Computed values

PCl3 adsorbed on bare Si(100), with buckled dimers (p(2×2)), coverage 0.85 per nm², reacted: split into P (on Si) and 3 × Cl (on Si), 3 P-Cl bonds opened / HSE06-D3//r²SCAN+rVV10 (remark: the same calculation in r2SCAN+rVV10 missed its lab check; other products may be lower) / reactive adsorption energy from the gas (negative if exothermic) -5.49 eV
H2S(ads) on clean Rh(111), coverage 1.01 per nm², reacted: split into S (on Rh) and 2 × H (on Rh), 2 S-H bonds opened / r²SCAN+rVV10 (remark: this method missed its lab check; other products may be lower) / reactive adsorption energy from the gas (negative if exothermic) -3.65 eV
O3 adsorbed on the clean, buckled-dimer Ge(100)-p(2×2) surface, coverage 0.78 per nm², reacted: split into O (on Ge) and O2 (on Ge), 1 O-O bond opened / RPBE-D3//r²SCAN+rVV10 (remark: the same calculation in r2SCAN+rVV10 missed its lab check; other products may be lower) / reactive adsorption energy from the gas (negative if exothermic) -5.16 eV
F2 adsorbed on amorphous SiO2 with 4.1 OH per nm², coverage 0.69 per nm², reacted: split into F (on Si) and OHF (with OH from the surface, unbound), 1 F-F bond opened / rev-vdW-DF2//r²SCAN+rVV10 (remark: the same calculation in r2SCAN+rVV10 missed its lab check; one small patch, and a learned potential made the glass; the surface is metastable, as it has a lower form; other products may be lower) / reactive adsorption energy from the gas (negative if exothermic) -1.95 eV
HfCp2Cl2 adsorbed on bare Mo(110), coverage 0.89 per nm², reacted: split into HfC10H9Cl (on Mo), H (on Mo) and Cl (on Mo), 1 Hf-Cl and 1 C-H bonds opened / r²SCAN+rVV10 (remark: this method missed its lab check; other products may be lower) / reactive adsorption energy from the gas (negative if exothermic) -3.89 eV
SiHMe3 adsorbed on amorphous Si3N4 with 4.3 NH2 and 4.3 NH per nm², coverage 0.86 per nm², reacted: split into SiC3H9 (on N) and H (on Si), 1 Si-H bond opened / ωB97M-V//r²SCAN+rVV10 (remark: not checked against measurements; one small patch, and a learned potential made the glass; the surface is metastable, as it has a lower form; other products may be lower) / reactive adsorption energy from the gas (negative if exothermic) -0.74 eV
acetic acid adsorbed on bare CoSi2(111), ending in a Si-Co-Si trilayer, coverage 0.91 per nm², reacted: split into C2H3O (on Co and Si) and OH (on Si), 1 C-O bond opened / rev-vdW-DF2 (remark: not checked against measurements; other products may be lower) / reactive adsorption energy from the gas (negative if exothermic) -1.55 eV
HfCp(NMe2)3 adsorbed on bare Si0.5Ge0.5(100), with buckled dimers (p(2×2)), coverage 0.82 per nm², reacted: split into HfC9H17N2 (on Ge) and C2H6N (on Si), 1 Hf-N bond opened / HSE06-D3//r²SCAN+rVV10 (remark: the same calculation in r2SCAN+rVV10 missed its lab check; one random arrangement of the alloy; other products may be lower) / reactive adsorption energy from the gas (negative if exothermic) -3.03 eV
CF3/NiSi(010), clean surface, Pnma setting (b shortest), coverage 0.89 per nm², reacted: split into CF2 (on Si) and F (on Si), 1 C-F bond opened / vdW-DF2 (remark: not checked against measurements; the thin slab distorts; the surface is metastable, as it has a lower form; other products may be lower) / reactive adsorption energy from the gas (negative if exothermic) -3.87 eV
SiH4/a-Al2O3, clean amorphous surface, coverage 0.90 per nm², reacted: split into SiH3 (on O) and H (on Al), 1 Si-H bond opened / r²SCAN+rVV10 (remark: not checked against measurements; one small patch, and a learned potential made the glass; other products may be lower) / reactive adsorption energy from the gas (negative if exothermic) -1.44 eV
acetic acid adsorbed on bare amorphous InGaZnO4, coverage 0.86 per nm², reacted: split into C2H3O2 (on In and Zn) and H (on O), 1 O-H bond opened / ωB97M-V//r²SCAN+rVV10 (remark: not checked against measurements; one small patch, and a learned potential made the glass; other products may be lower) / reactive adsorption energy from the gas (negative if exothermic) -2.50 eV
atomic N adsorbed on 4H-SiC(0001), with one H on each top Si atom, coverage 1.02 per nm², reacted: NH (with H from the surface, on Si) / RPBE-D3//r²SCAN+rVV10 (remark: not checked against measurements; other products may be lower) / reactive adsorption energy from the gas (negative if exothermic) -3.71 eV